{"compound": "orthorhombic CsGdMnS3", "space_group": "#63", "method": "r²SCAN+rVV10", "average Bader volume per Cs atom [Å^3]": 37.2, "average Bader volume per Gd atom [Å^3]": 16.5, "average Bader volume per Mn atom [Å^3]": 13.2, "average Bader volume per S atom [Å^3]": 33.0}
{"compound": "orthorhombic LaPtZn2Al", "space_group": "#44", "method": "DFT-r2SCAN", "average Bader volume per La atom [Å^3]": 21.9, "average Bader volume per Pt atom [Å^3]": 29.1, "average Bader volume per Zn atom [Å^3]": 17.8, "average Bader volume per Al atom [Å^3]": 11.4}
{"compound": "orthorhombic Mg3Rh2Si3", "space_group": "#62", "method": "DFT-r2SCAN", "average Bader volume per Mg atom [Å^3]": 6.2, "average Bader volume per Rh atom [Å^3]": 26.6, "average Bader volume per Si atom [Å^3]": 20.4}
{"compound": "orthorhombic FeRh2", "space_group": "#65", "method": "DFT-r2SCAN", "average Bader volume per Fe atom [Å^3]": 10.3, "average Bader volume per Rh atom [Å^3]": 14.9}